Formula & Symmetry & System & Method & Remark & Summed spin population Σρ(C) [electrons] & Summed spin population Σρ(N) [electrons] & Summed spin population Σρ(S) [electrons] & Summed spin population Σρ(Si) [electrons] \\
\hline
4H-carborundum & P6$_3$mc & N$_{C}$–S$_{C}$ center, 4H polytype, charge 0, spin 1/2, on the hexagonal site of C and the quasi-cubic site of C, about Cs symmetry & r2SCAN on HSE06 geometries & probably depends on the cell's size & 0.30 & 0.00 & 0.02 & 0.68 \\